Computed values

Calculations on monoclinic AgSbI₄ (P2/m) with HSE06 yield a calculated min. direct gap of 1.70 eV.
Calculations on orthorhombic Hg₃GeF₆ (Cmmm) with HSE06 yield a calculated min. direct gap of 2.37 eV.
Calculations on RhSn3PO4 (R3) with HSE06 yield a calculated min. direct gap of 1.19 eV.
With r2SCAN, we obtain for monoclinic Li2SnO3 (C2/c) a calculated min. direct gap of 4.26 eV.
Calculations on Cs2Cu2TiTe4 (C222) with HSE06 yield a calculated min. direct gap of 2.01 eV.
With HSE06, we obtain for rhombohedral sodium scandium telluride NaScTe₂ (R3̄m) a calculated min. direct gap of 2.15 eV.
With HSE06, we obtain for monoclinic BaCuSbSe₃ (Cc) a calculated min. direct gap of 1.63 eV and a mass per unit volume of 5.81 g/cm3.
With r2SCAN, we obtain for orthorhombic LiNO₂ (Imm2) a calculated min. direct gap of 2.68 eV.
With r2SCAN+rVV10, we obtain for rhombohedral sodium lithium calcium phosphide Na₂Li₂CaP₂ (R3̄m) a calculated min. direct gap of 1.89 eV.
With HSE06, we obtain for monoclinic cesium gold fluoride CsAu₂F₇ (Cc) a calculated min. direct gap of 4.14 eV.
Calculations on orthorhombic PbS (lead sulphide) (Cmcm) with HSE06 yield a calculated min. direct gap of 1.68 eV and a calculated Eg^SOC of 1.29 eV. Experiment gives PbS (phase not stated) a band gap of 0.41 eV (bulk crystal). Experiment gives PbS (rocksalt, Fm-3m) a smallest direct gap of 0.41 eV (300 K).
With HSE06+D3, we obtain for hexagonal Bi₄Te₅S (P6̄m2) a calculated min. direct gap of 0.29 eV, a mass per unit volume of 8.01 g/cm3 and an E_hull (compound itself excluded from the hull) of 25 meV/atom.
Calculations on Pb3I2Br4 (P-3m1) with HSE06 yield a calculated min. direct gap of 3.12 eV.
Calculations on orthorhombic barium cobalt titanium oxide BaCoTi₂O₆ (Pmmm) with r2SCAN+U yield a calculated min. direct gap of 2.15 eV.
With HSE06+D3, we obtain for trigonal YSbBr₆ (P312) a calculated min. direct gap of 3.63 eV, a mass per unit volume of 4.39 g/cm3 and an E_hull (compound itself excluded from the hull) of 22 meV/atom.
Calculations on trigonal bismuth tin sulfide Bi₄SnS₇ (P3̄m1) with HSE06 yield a calculated min. direct gap of 1.09 eV.